Computed values

compound	space group	system	functional	remark	result
zinc blende GaAs	F-43m, #216	vacancy-Be pair (V_As–Be_Ga), m = 1 μB (q = +1) and 0 μB (q = 0), metastable geometry for q = +1 and 0	r²SCAN + one-dimensional multiphonon theory with HSE06 coupling	one charge is never the lowest (negative U); one vibration describes it poorly; one charge would lose its carrier to a band; other routes probably dominate; such values missed their lab check badly, and real capture can be far faster	direct multiphonon capture cross-section at 300 K (electron capture at charge +1) 1.1e-16 cm²
4H-SiC	-	vacancy-Cl pair (V_Si–Cl_C), hexagonal C site plus cubic (k) Si site, M(q = +1) = 2 μ_B, M(q = 0) = 1 μ_B	HISS + one-dimensional multiphonon theory with HSE06 coupling	the spin is unsure; from an extrapolated curve; other routes probably dominate; such values missed their lab check badly, and real capture can be far faster	direct multiphonon capture cross-section at 300 K (electron capture at charge +1) 8.7e-22 cm²; direct multiphonon capture cross-section at 300 K (hole capture at charge 0) 1.2e-22 cm²
cubic In2O3	-	interstitial N atom (N_i), M_tot = 2 μ_B at q = +1, M_tot = 1 μ_B at q = 0	HISS + one-dimensional multiphonon theory with HSE06 coupling	the host also self-traps holes; such values missed their lab check badly, and real capture can be far faster	direct multiphonon capture cross-section at 300 K (hole capture at charge 0) 6.4e-21 cm²
c-Si	-	Te-C pair (Te_Si–C_Si), M_tot = 1 μ_B at q = +1, M_tot = 0 μ_B at q = 0	HSE06 + one-dimensional multiphonon theory	other routes probably dominate; such values missed their lab check badly, and real capture can be far faster	direct multiphonon capture cross-section at 300 K (hole capture at charge 0) 9.2e-18 cm²; direct multiphonon capture cross-section at 150 K (hole capture at charge 0) 2.9e-18 cm²; direct multiphonon capture cross-section at 450 K (hole capture at charge 0) 2.8e-17 cm²; direct multiphonon capture coefficient at 300 K (hole capture at charge 0) 1.4e-10 cm³/s; activation energy of the capture cross-section near 300 K (hole capture at charge 0) 0.06 eV
monoclinic HfO2	P21/c, #14	H-Sn pair (H_i–Sn_Hf), M_tot = 1 μ_B at q = -2, M_tot = 0 μ_B at q = -3	r²SCAN + one-dimensional multiphonon theory with HSE06 coupling	one charge is never the lowest (negative U); the pair isn't bound at some charges; such values missed their lab check badly, and real capture can be far faster	direct multiphonon capture cross-section at 300 K (electron capture at charge -2) 2.3e-18 cm²
zinc blende InP	-	As substitutional on In (As_In), M_tot = 0 μ_B at q = +2, M_tot = 1 μ_B at q = +1	HSE06 + one-dimensional multiphonon theory	from an extrapolated curve; other routes probably dominate; such values missed their lab check badly, and real capture can be far faster	direct multiphonon capture cross-section at 300 K (electron capture at charge +2) 2.3e-15 cm²; direct multiphonon capture cross-section at 150 K (electron capture at charge +2) 4.8e-16 cm²; direct multiphonon capture cross-section at 450 K (electron capture at charge +2) 6.6e-15 cm²; direct multiphonon capture coefficient at 300 K (electron capture at charge +2) 9.5e-08 cm³/s; activation energy of the capture cross-section near 300 K (electron capture at charge +2) 0.07 eV
wurtzite AlN	-	N self-interstitial (N_i), M_tot = 1 μ_B at q = +2, M_tot = 2 μ_B at q = +1	HSE06 + one-dimensional multiphonon theory	other routes probably dominate; depends on where the coupling is taken; such values missed their lab check badly, and real capture can be far faster	direct multiphonon capture cross-section at 300 K (hole capture at charge +1) 1.1e-20 cm²; direct multiphonon capture cross-section at 150 K (hole capture at charge +1) 9.5e-22 cm²; direct multiphonon capture cross-section at 450 K (hole capture at charge +1) 4e-20 cm²; direct multiphonon capture coefficient at 300 K (hole capture at charge +1) 1e-13 cm³/s; activation energy of the capture cross-section near 300 K (hole capture at charge +1) 0.09 eV
hexagonal GaN	-	S-Mn pair (S_N–Mn_Ga), M_tot = 3 μ_B at q = +2, M_tot = 4 μ_B at q = +1	r²SCAN + one-dimensional multiphonon theory with HSE06 coupling	the pair isn't bound at some charges; such values missed their lab check badly, and real capture can be far faster	direct multiphonon capture cross-section at 300 K (hole capture at charge +1) 8.8e-18 cm²
β-Ga2O3	C2/m, #12	Au substitutional on Ga (Au_Ga), Ga sublattice position coordinated by 6 O atoms, mean separation 2.00 Å, total spin magnetization 1 μB (charge state +1), 0 μB (charge state 0)	DD-r²SCAN + one-dimensional multiphonon theory with HSE06 coupling	from an extrapolated curve; other routes probably dominate; depends on where the coupling is taken; such values missed their lab check badly, and real capture can be far faster	direct multiphonon capture cross-section at 300 K (electron capture at charge +1) 5.5e-20 cm²
tetragonal HfSiO4	I41/amd, #141	N substitutional on O (N_O), spin magnetic moments of 2 and 1 μB in charge states +3 and +2, respectively, metastable in charge state +2	HISS + one-dimensional multiphonon theory with HSE06 coupling	one charge is never the lowest (negative U); the same atoms are lower as another defect; the spin is unsure; the repulsion is overstated; such values missed their lab check badly, and real capture can be far faster	direct multiphonon capture cross-section at 300 K (hole capture at charge +2) 1.3e-21 cm²
monoclinic ZnGaInO4	P2/m, #10	F-Hf pair (F_i–Hf_In), cation-ordered structure, In site coordinated by 6 O, average distance 2.19 Å, total magnetic moment 1 μB for q = +1 and 0 μB for q = 0, metastable configuration for q = +1	HSE06 + one-dimensional multiphonon theory	from an extrapolated curve; such values missed their lab check badly, and real capture can be far faster	direct multiphonon capture cross-section at 300 K (hole capture at charge 0) 2.5e-16 cm²; direct multiphonon capture cross-section at 150 K (hole capture at charge 0) 6.1e-17 cm²; direct multiphonon capture cross-section at 450 K (hole capture at charge 0) 4.6e-16 cm²; direct multiphonon capture coefficient at 300 K (hole capture at charge 0) 2e-09 cm³/s; activation energy of the capture cross-section near 300 K (hole capture at charge 0) 0.05 eV
alpha-Al2O3	R-3c	Mg on Al's site next to a vacancy of O, net spin 0 μB at charge +1 and 1 μB at charge 0	r²SCAN + one-dimensional multiphonon theory with HSE06 coupling	depends on where the coupling is taken; such values missed their lab check badly, and real capture can be far faster	direct multiphonon capture cross-section at 300 K (hole capture at charge 0) 8.1e-20 cm²